DFT results

At the DFT (r2SCAN) level, Mg4TaNbO9 in P3c1 shows a formation energy of -3.10 eV/atom.

According to DFT (r2SCAN), AgAlS2O8 in C2/m has a formation energy of -1.76 eV/atom.

According to DFT (r2SCAN), Zr6AlAs2 in #189 has a formation energy of -0.84 eV/atom.

According to DFT (LDA), MgPt5Zn4 in #123 (remark: doubtful: it includes the strain energy of another functional's geometry) has a formation energy of -0.62 eV/atom.

According to DFT (r2SCAN), CuAl2Se3I in Cm has a formation energy of -0.83 eV/atom.

According to optPBE-vdW, InAl3AsSb3 in #8 (remark: doubtful: it includes the strain energy of another functional's geometry) has a formation energy of -0.23 eV/atom.

At the hybrid DFT (HSE06) level, Ta4Ru5Zn in #123 (remark: doubtful: it includes the strain energy of another functional's geometry) shows a formation energy of -0.53 eV/atom.

At the optPBE-vdW level, Co2Ag2Cu in #12 (remark: doubtful: it includes the strain energy of another functional's geometry) shows a formation energy of 0.33 eV/atom.

At the MACE-MPA-0 (machine-learned potential) level, InGaTe in #156 shows a formation energy of -0.20 eV/atom.

At the MACE-MPA-0 (machine-learned potential) level, YScAlN3 in #8 shows a formation energy of -1.47 eV/atom.

According to DFT-PBEsol, Cs3Te2Se2 in P-1 has a formation energy of -0.78 eV/atom.

According to DFT-PBEsol, BaTiRhP2 in #119 has a formation energy of -1.13 eV/atom.

According to DFT-PBEsol, Li3Ag2Cu in #38 has a formation energy of -0.09 eV/atom.

According to PET-OMat-S (machine-learned potential), Sr5Mg in P-62m has a formation energy of 0.05 eV/atom.

According to DFT (r2SCAN), Y8Ag2Ga in #12 has a formation energy of -0.26 eV/atom.

At the DFT (LDA) level, Nb2IrSi2 in #127 (remark: doubtful: it includes the strain energy of another functional's geometry) shows a formation energy of -0.70 eV/atom.